Crystal & System & Theory & Remark & Relaxation volume for q = +2, EF at the VBM [Å³] & Relaxation volume of the defect with charge +2, electron chemical potential at the CBM [Å³] \\
\hline
rock-salt MgO & technetium dopant on a magnesium site (Tc_Mg), in its lowest form at each charge & DD-r²SCAN & not checked against measurements & 5.2 & 25.9 \\